DFT results

Within HSE, Y3AuAl3Ge2(10-10) (P-62m) (6.0 Å film) is found to have an electron work function of 2.97 eV.